DFT results

1. Zn-doped Σ9 (114)[1-10] symmetric tilt grain boundary in bcc W, sitting substitutionally on W positions, solute excess counted as 4.69 solute atoms per nm²: PBEsol + spin-orbit coupling + Landauer transport (remark: the same calculation in r2SCAN missed its lab check on pure metals' clean boundaries; may not be converged) specific resistance added to the clean boundary's 0.46 fΩ m², specific resistance 2.06 fΩ m², mean electron reflection probability 62.5 %, Landauer conductance per area 0.3031 ×10¹⁵ S/m²